Calculated properties

At the r2SCAN meta-GGA level, the (110) surface of SmPd2Ge (space group Pnma) shows a γ_surf of 1.25 J m⁻². At the r2SCAN meta-GGA level, the (01-12) surface of Ca3Al2O6 (space group R-3) (remark: perhaps lowered by a distortion) shows a γ_surf of 1.60 J m⁻². At the r2SCAN+rVV10 level, Ag2SbSe3(010) surface (space group Pnma) shows a γ_surf of 0.49 J m⁻². According to r2SCAN meta-GGA, the (001) surface of Ag2CdGeS4 (space group I-42m) (remark: may be polar) has a γ_surf of 1.10 J m⁻². According to r2SCAN meta-GGA, Cs3P7(120) surface (space group P41) (remark: perhaps lowered by a distortion) has a γ_surf of 0.17 J m⁻². At the r2SCAN meta-GGA level, PbSc2Te4(001) surface (space group P2/m) (remark: may be polar) shows a γ_surf of 0.54 J m⁻². At the r2SCAN+rVV10 level, Bi2In2Se5(0001) surface (space group P-3m1) shows a γ_surf of 0.15 J m⁻². According to r2SCAN meta-GGA, Tm2Ru(110) surface (space group I4/mcm) has a γ_surf of 1.26 J m⁻².